r2SCAN+rVV10 gives PbSnTe₂ (space group #166) an energy of formation of -0.39 eV/atom.
DFT (LDA) gives In₃GaAlN₅ (space group #8) an energy of formation of -0.59 eV/atom.
DFT-r2SCAN predicts that CuMg₂AlS₄ (space group #82) has a mean electron mass of 0.27 m_e.
PET-OMat-S (machine-learned potential) gives LiCaP (space group #187) a bulk modulus of 46 GPa.
DFT (LDA) predicts that antiperovskite La₃InO (space group #221) has a bulk modulus of 79 GPa.
DFT-PBEsol gives Cd₂Hg₂S₃Se (space group #25) a lowest optical phonon at the zone centre (negative if imaginary) of 24.79 cm⁻¹, a mean lattice thermal conductivity at 300 K of 1.616 W/(m K) and a mean lattice thermal conductivity at 300 K with a single isotope of each element of 1.630 W/(m K).
MACE-MPA-0 (machine-learned potential) gives Zn2GeO4 (space group Cmmm) a lowest optical phonon at the zone centre (negative if imaginary) of 66.28 cm⁻¹.
DFT-HSE06 predicts that V₂MoPd (space group #123) has a density of states within about 0.2 eV of the Fermi level of 0.889 states/eV per atom, a mean Fermi velocity of 3.461 10⁵ m/s, a shear modulus (Hill average) of 61.92 GPa, a Young's modulus (Hill average) of 170.0 GPa, an elastic constant C11 of 359.5 GPa and an elastic constant C12 of 179.1 GPa.
PET-OMat-S (machine-learned potential) predicts that Mg₂SeTe (space group #166) has a lowest optical phonon at the zone centre (negative if imaginary) of 70.89 cm⁻¹, a mean lattice thermal conductivity at 300 K of 2.189 W/(m K), a lattice thermal conductivity across the c axis at 300 K of 2.095 W/(m K), a lattice thermal conductivity along the c axis at 300 K of 2.377 W/(m K) and a mean lattice thermal conductivity at 300 K with a single isotope of each element of 2.211 W/(m K).
DFT-PBEsol predicts that Ag2CdSiSe4 (space group I-42m) has an energy of formation of -0.32 eV/atom.
r2SCAN+D3(BJ) predicts that K₂Na₂SeTe (space group #99) (remark: doubtful) has a hole mass (harmonic mean over directions) of 0.862 m_e.
PBEsol+DMFT predicts that NiCuAg₃ (space group #8) (at 16 GPa) has a computed band gap of 0.00 eV.